InN (space group P63mc) with 1.39% C occupancy of the In sites (4.5×10²⁰ C atoms per cm³), neutral dopant superlattice, lattice fixed at the undoped r2SCAN value, C_s site, without SOC
functional: r²SCAN
remark: not checked against measurements
number of free electrons per dopant: 1

Al-doped wurtzite CdS (P6₃mc) with Al on 2.78% of the Cd sites (5.5×10²⁰ cm⁻³), periodic doping, neutral charge state, lattice vectors held at pristine r2SCAN+rVV10 values, SOC off
functional: r²SCAN
remark: not checked against measurements
number of free electrons per dopant: 1

ZnO (P63mc) with B on 1.39% of the Zn sites (5.9×10²⁰ cm⁻³), periodic array of neutral dopants, at the undoped r2SCAN lattice, no spin-orbit coupling
functional: LAK on r²SCAN geometries
remark: not checked against measurements
number of free electrons per dopant: 1

ZnO (P63mc) with As on 1.39% of the Zn sites (5.9×10²⁰ cm⁻³), periodic array of neutral dopants, at the undoped r2SCAN lattice, site symmetry m, no spin-orbit coupling
functional: LAK on r²SCAN geometries
remark: not checked against measurements; another form is close in energy, and other methods may prefer it; one dopant per cell can't show mixed charge states
number of free electrons per dopant: 1

ZnO (space group P63mc) with 1.39% La occupancy of the Zn sites (5.9×10²⁰ La atoms per cm³), periodic dopants in the neutral charge state, lattice vectors of the r2SCAN-relaxed undoped host, spin-orbit effects omitted
functional: r²SCAN
remark: not checked against measurements
number of free electrons per dopant: 1

Zn2SnO4 (P4122) with Si on 6.25% of the Zn sites (1.5×10²¹ cm⁻³), periodic array of neutral dopants, site beside 4 O, at the undoped r2SCAN lattice, site symmetry 2, no spin-orbit coupling
functional: LAK on r²SCAN geometries
remark: not checked against measurements; another form is close in energy, and other methods may prefer it
number of free electrons per dopant: 2

InN (space group P63mc) with 2.78% C occupancy of the In sites (8.9×10²⁰ C atoms per cm³), neutral dopant superlattice, lattice fixed at the undoped r2SCAN value, C_s site, without SOC
functional: LAK on r²SCAN geometries
remark: not checked against measurements
number of free electrons per dopant: 1

MgZnO2 (space group 26, Pmc2₁) with an Mo concentration of 6.6×10²⁰ cm⁻³ on Mg sites (3.12% of them), ordered alloy, periodic array of neutral dopants, at the undoped r2SCAN lattice, site symmetry 1, no spin-orbit coupling
functional: TASK on r²SCAN geometries
remark: not checked against measurements; another form is close in energy, and other methods may prefer it; one dopant per cell can't show mixed charge states; dopant states pin the Fermi level, so the carrier count is an estimate
number of free electrons per dopant: 0.57

Ia-3 In2O3 with 9.5×10²⁰ Te atoms/cm³ occupying 3.12% of the In positions, neutral dopant in a periodic supercell, site coordinated by 6 O, undoped r2SCAN lattice parameters, site symmetry 3, without SOC
functional: TASK on r²SCAN geometries
remark: not checked against measurements; another form is close in energy, and other methods may prefer it; one dopant per cell can't show mixed charge states
number of free electrons per dopant: 1

I-doped wurtzite CdS (P6₃mc) with I on 2.78% of the S sites (5.5×10²⁰ cm⁻³), periodic doping, neutral charge state, lattice vectors held at pristine r2SCAN+rVV10 values, SOC off
functional: r²SCAN
remark: not checked against measurements
number of free electrons per dopant: 1